According to r2SCAN, Na2GeMoN4 [I-4] (-0.8% uniaxial strain along [001]) has a strain averaged over the two transverse directions of 0.282 %. At the HSE06 level, rhombohedral ordered Ga<sub>0.6</sub>Al<sub>0.4</sub>P<sub>0.2</sub>As<sub>0.8</sub> [R3m] (under uniaxial strain of -0.8% in the [11-20] direction) shows a strain averaged over the two transverse directions of 0.181 %. According to r2SCAN, chalcopyrite zinc tin antimonide (under uniaxial strain of -3% in the [110] direction) has a strain averaged over the two transverse directions of 0.745 %. At the r2SCAN level, ZrTe [P-6m2] (+1.5% uniaxial strain along [11-20]) shows a strain averaged over the two transverse directions of -0.437 %. According to r2SCAN, Mo2Ru4AgAl [R-3m] (-2.4% uniaxial strain along [0001]) has a strain averaged over the two transverse directions of 0.725 %. At the r2SCAN level, HfSn2O6 [P-31m] (-1.2% uniaxial strain along [0001]) shows a strain averaged over the two transverse directions of 0.344 %. At the r2SCAN level, tetragonal silicon(IV) sulfide (under uniaxial strain of +2.25% in the [110] direction) shows a strain averaged over the two transverse directions of -0.508 %. At the r2SCAN level, tetragonal TiPd<sub>2</sub> [I4/mmm] (under uniaxial strain of -3% in the [001] direction) shows a strain averaged over the two transverse directions of 1.130 %. At the HSE06+D3 level, trigonal Mg<sub>2</sub>Al<sub>2</sub>S<sub>2</sub>Se<sub>3</sub> [P-3m1] (under uniaxial strain of -4.5% in the [1-100] direction) shows a strain averaged over the two transverse directions of 1.138 %. According to r2SCAN, Ca2YS3 [P-3m1] (-1.5% uniaxial strain along [0001]) has a strain averaged over the two transverse directions of 0.415 %. According to r2SCAN, tetragonal Ga<sub>2</sub>Te<sub>5</sub> (digallium pentatelluride) [I4/m] (under uniaxial strain of +1.2% in the [001] direction) has a strain averaged over the two transverse directions of -0.264 %. According to r2SCAN+D3(BJ), Bi2Te3-type indium sesquitelluride [R-3m] (under uniaxial strain of +1.2% in the [0001] direction) has a strain averaged over the two transverse directions of -0.195 %.